Computed values

With PET-OMat-S (machine-learned potential), we obtain for ordered Cd0.5Hg0.5S0.5Te0.5 (No. 6) an elastic Debye temperature of 155.1 K.
With DFT-HSE06, we obtain for Sc2HfP2 (No. 71) an elastic Debye temperature of 358.5 K.
With PET-OMat-S (machine-learned potential), we obtain for CoZn3Te4 (P-42m) an elastic Debye temperature of 209.7 K.
With DFT-PBEsol, we obtain for V2CGe (No. 160) an elastic Debye temperature of 609.9 K.
With DFT-PBEsol, we obtain for Ba4N2FI (No. 166) an elastic Debye temperature of 214.8 K.
With DFT-PBEsol, we obtain for In4NP2As (No. 6) an elastic Debye temperature of 276.6 K.
With DFT-PBEsol, we obtain for Sr2BiCl (No. 166) an elastic Debye temperature of 157.2 K.
With DFT-PBEsol, we obtain for BSiPN4 (No. 146) an elastic Debye temperature of 850.1 K.